Calculated properties

Task: estimate the r2SCAN+rVV10 result for Rb2HfS3 (Cmcm).
Answer: effective mass of electrons 0.71 m_0

Task: estimate the r2SCAN+rVV10 result for CdMnIn4Se8 (P-4).
Answer: Cd 4d PDOS per atom integrated over occupied states 10, normalized first moment of the occupied Cd 4d projected density of states about the VBM -7.92 eV, Mn 3d PDOS per atom integrated over occupied states 5.3, normalized first moment of the occupied Mn 3d projected density of states about the VBM -2.49 eV, In 5s PDOS per atom integrated over occupied states 1.0 and normalized first moment of the occupied In 5s projected density of states about the VBM -5.88 eV

Task: estimate the r2SCAN result for Sr3Os2O10 (C2/m).
Answer: Bader volume averaged over Sr sites 16.6 Å³, Bader volume averaged over Os sites 9.3 Å³ and Bader volume averaged over O sites 13.9 Å³

Q: What does r2SCAN give for Sc3Zr (P-6m2)?
A: The calculated energy band gap is 0.00 eV.

Q: What does HSE06 give for GaSiF5 (Immm)?
A: The calculated energy band gap is 4.91 eV.

Q: What does r2SCAN+rVV10 give for YbBrCl2 (C2/m)?
A: The electron effective mass m* (in-plane) is 24 m_0, the density-of-states mass of conduction electrons is 11 m_0, the conduction-band effective DOS at 300 K is 8.9e+20 cm⁻³, the separation between the lowest conduction band and the next one of the same spin is 4.51 eV, the hole effective mass mh* is 2.4 m_0 and the hole effective mass parallel to the layers is 2.2 m_0.

Task: estimate the r2SCAN result for Y2Cu2Sn (Cmmm) (remark: metallic, and in good metals electrons carry most of the heat).
Answer: κe at 300 K (Wiedemann–Franz, PBEsol) 19 W m⁻¹ K⁻¹, ratio of bulk to shear moduli (K/G) 2.33, longitudinal acoustic velocity 4.32 km s⁻¹, shear sound velocity 2.26 km s⁻¹, average sound speed v_avg 2.53 km s⁻¹, Debye temperature TD 272 K and minimum lattice thermal conductivity κ_min 0.64 W m⁻¹ K⁻¹

Q: What does r2SCAN+rVV10 shifted to the HSE06 gap give for KIn2NpCl6 (R3)?
A: The n(E ⊥ c) at 589 nm is 1.86 and the RI at 589 nm (along c) is 1.87.

Q: What does r2SCAN+rVV10 give for BiAuO3 (Pnma)?
A: The effective mass of electrons is 1.40 m_0.

Task: estimate the r2SCAN result for Zr9Cu2P4 (P4/mbm).
Answer: atomic volume 18.1 A^3/atom

Q: What does r2SCAN give for Sc5In6 (Immm)?
A: The plasma frequency ωp is 3.01 eV, the Fermi-surface rms average of vF is 3.66 ×10⁵ m/s, the resistivity–mean free path product (ρλ) is 22.5 ×10⁻¹⁶ Ω m², the lowest free-carrier plasma energy is 2.61 eV, the ωp,max is 3.34 eV and the resistivity × MFP along the best axis is 18.3 ×10⁻¹⁶ Ω m².

Q: What does r2SCAN give for Hf7SiO16 (P-1)?
A: The ΔEf is -3.62 eV per atom.